{"formula": "(211) AlNi3H surface", "sg": "Pm-3m, no. 221", "case": "without spin polarization", "xc": "DFT (r2SCAN)", "specific surface energy [J m⁻²]": 2.3}